We ran DFT-r2SCAN on P-4m2 Si3Ge with 7.5×10²⁰ Cd atoms/cm³ occupying 2.08% of the Si positions (ordered-alloy crystal, periodically repeated neutral dopant, C2v site next to 2 Si and 2 Ge, fixed undoped r2SCAN cell, no spin–orbit coupling) (remark: not checked against measurements; another form is close in energy, and other methods may prefer it; its carriers are neither clearly free nor bound) and found that its energy of the conduction valley at 0.33 of the way from Γ to Z relative to the band edge (undoped host) is 0.189 eV and its change on doping in the energy of the conduction valley at 0.33 of the way from Γ to Z relative to the band edge is 0.013 eV.